Crystal, Space group, Case, Functional, Remark, Result
Ba2LaTaO6, R-3, "Cr substituting for Ta, 1 in 4", SOGGA, -, net spin moment of the cell 0.999 μB; largest spin moment on one atom 1.007 μB
CaMnOS, Cmc21, "neutral S vacancy, 32-atom cell", DFT-PBEsol, not the ground state, net spin moment of the cell 40 μB; largest spin moment on one atom 3.912 μB
H2CuSe2O6, P21/c, "Al incorporated on the Cu sublattice (Al_Cu), 1-in-4 replacement", rMS-RPBEl, not the ground state, net spin moment of the cell 2 μB; largest spin moment on one atom 0.518 μB
Cu4TiMg, P4/mmm, "neutral Ti vacancy (V_Ti), 24 atoms/cell", DFT-r2SCAN, doubtful, net spin moment of the cell 1.333 μB
ScInGa2O6, Cm, "neutral Ga vacancy (4-fold site), 30-atom cell", r2SCAN+rVV10, -, net spin moment of the cell 3 μB; largest spin moment on one atom 0.816 μB
Zn2MgO3, P-3m1, "neutral Mg vacancy (V_Mg), 24 atoms/cell", DFT (LDA), doubtful, net spin moment of the cell 0.343 μB; largest spin moment on one atom 0.046 μB
α-tellurium dioxide, P41212, "Cu incorporated on the Te sublattice (Cu_Te), 1-in-16 replacement", DFT-r2SCAN, -, net spin moment of the cell 0.980 μB; largest spin moment on one atom 0.155 μB
Au3Pd12Mn, P4/mmm, "neutral Au vacancy (V_Au) (site 2 of 2), 32 atoms/cell", OFR2, doubtful, net spin moment of the cell 9.957 μB
AlNaK2P2, Ibam, "Sr incorporated on the K sublattice (Sr_K), 1-in-8 replacement", DFT (LDA), doubtful, net spin moment of the cell 0.000 μB; largest spin moment on one atom 0.000 μB
BiSF, Pnma, "Sn incorporated on the Bi sublattice (Sn_Bi), 1-in-8 replacement", r2SCAN+D3(BJ), -, net spin moment of the cell 1 μB; largest spin moment on one atom 0.189 μB
Sr2ScRuO6, R-3, "F substituting for O, 1 in 18", r2SCAN+rVV10, not the ground state, net spin moment of the cell 8 μB; largest spin moment on one atom 1.634 μB
Mn3Sn2S2, R-3m, "neutral Sn vacancy (6-fold site), 28-atom cell", rev-vdW-DF2+U, "doubtful: the moment doesn't fit the electron count, so bands are partly filled on this k-mesh", net spin moment of the cell 40.35 μB; largest spin moment on one atom 3.578 μB
BiHgNaF6, P3, "neutral interstitial F (F_i), 27 atoms/cell", TASK, -, net spin moment of the cell 1 μB; largest spin moment on one atom 0.624 μB
ZnCd2Mg3Te6, P-4m2, "As incorporated on the Te sublattice (As_Te) (site 2 of 3), 1-in-24 replacement", DFT-r2SCAN, doubtful, net spin moment of the cell 0.911 μB; largest spin moment on one atom 0.248 μB
CrCuSrS3, P21/m, "neutral interstitial Cu (Cu_i), 24 atoms/cell", r2SCAN+rVV10, "doubtful: the moment doesn't fit the electron count, so bands are partly filled on this k-mesh", net spin moment of the cell 12.78 μB; largest spin moment on one atom 3.179 μB
NiAs-type barium oxide, -, "Rb incorporated on the Ba sublattice (Rb_Ba), 1-in-18 replacement", SCAN+rVV10, -, net spin moment of the cell 0.935 μB; largest spin moment on one atom 0.055 μB
CdMg2Te3, Cc, "Bi incorporated on the Te sublattice (Bi_Te) (site 1 of 3), 1-in-18 replacement", r2SCAN+D3(BJ), -, net spin moment of the cell 1 μB; largest spin moment on one atom 0.320 μB
stannite Cu2ZnGeSe4, I-42m, "Fe substituting for Cu, 1 in 8", DFT-PBEsol, "doubtful: the moment doesn't fit the electron count, so bands are partly filled on this k-mesh", net spin moment of the cell 3.37 μB; largest spin moment on one atom 2.832 μB
sodium sulfite, P-3, "neutral S vacancy (V_S), 36 atoms/cell", DFT-PBEsol, -, net spin moment of the cell 4 μB; largest spin moment on one atom 1.161 μB
Al3GaIn2P6, P3m1, "neutral In vacancy (V_In) (site 2 of 2), 36 atoms/cell", MGGAC, "doubtful: the moment doesn't fit the electron count, so bands are partly filled on this k-mesh", net spin moment of the cell 1.159 μB; largest spin moment on one atom 0.371 μB
orthorhombic copper zinc germanium sulfide, -, "Fe incorporated on the Cu sublattice (Fe_Cu), 1-in-8 replacement", r2SCAN+rVV10, -, net spin moment of the cell 3 μB; largest spin moment on one atom 2.776 μB
MnAt2, C2/m, "neutral Mn-on-At antisite defect (Mn_At), 36 atoms/cell", rVV10, -, net spin moment of the cell 4 μB; largest spin moment on one atom 4.497 μB
MgMn2SnO6, R3, "neutral Mn vacancy (site 1 of 2), 40-atom cell", PBEsol+U, -, net spin moment of the cell 25 μB; largest spin moment on one atom 4.299 μB
calcium oxide, P63/mmc, "N incorporated on the O sublattice (N_O), 1-in-16 replacement", DFT-r2SCAN, -, net spin moment of the cell 1 μB; largest spin moment on one atom 0.801 μB